We ran HSE06 on r2SCAN geometries on a Ga atom (bonded to 5 O at 1.88 to 2.04 Å) in amorphous InGaZnO4 (defect-free, quenched sample 7) (remark: such values missed their lab check; a learned potential made the glass) and found that its ⁷¹Ga quadrupolar coupling constant C_Q is -16.0 MHz.

We ran DD-PBE0 on r2SCAN+rVV10 geometries on a rutile cell of 8 TiO2 formula units in which 2 Sc and 1 W occupy Ti sites (Imm2 symmetry, lowest in energy of the configurations tested, relaxed at zero stress) (remark: not checked against measurements) and found that its theoretical E_g is 3.2 eV.

When gaseous SiFCl2 (name: dichlorofluorosilyl radical) is calculated with binary-encounter-Bethe (BEB) theory on Hartree-Fock orbitals with an ωB97M-V threshold (remark: not checked against measurements), the E(σ_max) for electron-impact ionization is 76 eV.

We ran r2SCAN+rVV10 on HfI4 on 1 ML fcc-site H preadsorbed on Co(0001) (associative (non-dissociative) adsorption at 1.19 nm⁻²) (remark: not checked against measurements) and found that its adsorption energy, negative when adsorption is favourable is -0.70 eV.

When decomposition of adsorbed CCCHCCC to adsorbed CHCCC and adsorbed C2 on the Mo(321) surface is calculated with harmonic transition-state theory on rev-vdW-DF2 (remark: this method missed its lab check on barriers), the log10 k_fwd (s⁻¹) at 200 °C is 7.1, the log10 k_fwd (s⁻¹) at 300 °C is 8.1, the log10 k_fwd (s⁻¹) at 400 °C is 8.9 and the log10 of the reverse reaction rate per site in s⁻¹ at unit coverages and 300 °C is 1.3.

We ran HSE06 on Si dangling bond back-bonded to two N and one O near the Si2N2O/Si(001) interface (3.5 Å from interface 1 on the amorphous Si2N2O side) (remark: one site in one model; one charge is only metastable; this method missed its lab check) and found that its (+1/0) charge transition level above the Si VBM is -0.45 eV, its separation of the Si conduction-band bottom from the +1/0 charge-state transition level, E_CBM − ε is 1.57 eV, its ε(+1/0) − E_VBM, a-Si2N2O is 1.18 eV, its (+1/0) charge transition level below the CBM of amorphous Si2N2O is 3.83 eV, its (0/-1) charge transition level above the Si VBM is 1.35 eV and its separation of the Si conduction-band bottom from the 0/-1 charge-state transition level, E_CBM − ε is -0.23 eV.

We ran one-shot HSE06 on r2SCAN+rVV10 orbitals and geometries on a freestanding HfO2 membrane with (-111) faces and 6 cation layers, derived from the monoclinic P21/c polymorph (no surface passivation, Sm incorporated mid-film on Hf sites, 2 per 44 Å² cell along with 1 oxygen vacancy) (remark: not checked against measurements) and found that its solution energy (taking up bixbyite Sm2O3 and giving off monoclinic HfO2) is 0.865 eV per Sm.

When gaseous RuCp(dmpd) (name: (cyclopentadienyl)(2,4-dimethylpentadienyl)ruthenium) is calculated with binary-encounter-Bethe (BEB) theory on Hartree-Fock orbitals with an ωB97M-V threshold (remark: not checked against measurements; Hartree-Fock's electronic state may differ from DFT's), the ⟨σ_ion v⟩ for Maxwellian electrons at kT_e = 2 eV is 1.6e-15 m³/s, the ⟨σ_ion v⟩ for Maxwellian electrons at kT_e = 3 eV is 9.7e-15 m³/s, the ⟨σ_ion v⟩ for Maxwellian electrons at kT_e = 5 eV is 5.2e-14 m³/s and the ⟨σ_ion v⟩ for Maxwellian electrons at kT_e = 10 eV is 2.4e-13 m³/s.

We ran r2SCAN+rVV10 on the band of the bend of OH bonded to two Hf (the 3rd highest in wavenumber of 4 such; one mode per cell) at the reacting site after the step O-H* + Hf(OMe)4 → O-Hf(OMe)3* + MeOH on (-111) facet of monoclinic HfO2 hydroxylated to 2.3 terminal and 2.3 bridging OH sites per nm² (1.3 nm² per periodic cell) (remark: such values missed their lab check in r2SCAN+rVV10; the product may have lower forms) and found that its vibrational frequency in the harmonic approximation is 849 cm^-1 and its ν̃_harm with H replaced by ²H is 614 cm^-1.

When NHNH* → NHN* + H* on N/Ti-terminated TiN(100) is calculated with r2SCAN+rVV10//rev-vdW-DF2 (remark: not checked against measurements), the ΔE_rxn (species adsorbed separately) is 0.83 eV.

When the carbon interstitial in Al7BN8 in No. 8 (alloy with ordered site occupancies) is calculated with DD-RSH-CAM, the C–N nearest-neighbour bond length for charge +4 is 1.35 Å, the C–N nearest-neighbour bond length for charge +2 is 1.16 Å, the C–N nearest-neighbour bond length for charge 0 is 1.35 Å, the C–N nearest-neighbour bond length for charge -1 is 1.44 Å and the C–B nearest-neighbour bond length for charge -2 is 1.45 Å.

We ran HSE06 on r2SCAN+rVV10 geometries on perovskite BaZrO3 ((001) film at +1% biaxial strain, space group Fmmm) (remark: not checked against measurements; its symmetry isn't settled) and found that its theoretical E_g is 4.7 eV.